Simulation summary

formula  space group  system  method  remark  result
Ta2PtPd4  C2/m  -  r2SCAN  -  energy of formation -0.5 eV per atom
BaYB12  Fm-3m  K_Ba defect, 1/4 substitution  PET-OMAD-S (machine-learned potential)  -  substitution energy 1.6 eV
RuIrCuAl  P4mm  (110)-oriented surface, 6.1 Å thick layer  LDA  doubtful: it includes the strain energy of another functional's geometry  surface energy 2.7 J/m²
V2CS  R-3m  (11-20)-oriented surface, 9.1 Å thick layer  SG4  -  work function 4.1 eV
AgCu2I4  P-42m  -  r²SCAN+D3(BJ)-ATM  -  density of states within about 0.4 eV of the Fermi level 0.751 states/eV per atom
BaZnGa  P-6m2  Si_Ga defect, 1/8 substitution  PBEsol  -  substitution energy -0.3 eV
YWN3  Ama2  (100)-oriented surface, 3.7 Å thick layer  HSE06  -  ionization potential 4.9 eV
Fe2GaAl  Pm-3m  Cu substituting for Ga (site 1 of 2), 1 in 8  r2SCAN  -  substitution energy 0.1 eV
neptunyl(VI) fluoride (NpO2F2)  R-3m  sheet, 2 monolayers  HSE12s  -  calculated band gap 4.8 eV
YGaF6  Fm-3m  neutral V_Y defect, 32-atom simulation cell  vdW-DF2  -  net spin moment of the cell 3 μB; largest spin moment on one atom 0.411 μB
Cu2GeTe3  P1  neutral Ge vacancy (site 1 of 4), 24-atom cell, from the pure elements  LDA  -  defect formation energy 0.7 eV
Sc5PtAu4  P4/mmm  (101)-oriented surface, 13.2 Å thick layer  r2SCAN  -  density of states within about 0.2 eV of the Fermi level 0.629 states/eV per atom